Computed values

Formula; Space group; System; Method; Mean distance to the nearest neighbour [Å]; Distance between the film's outermost nuclei [Å]; Shortest distance between two atoms [Å]
RuOsAs4; P2/m; (110) face, 10.6 Å film; GGA-PBE; 2.426; 8.720; 2.382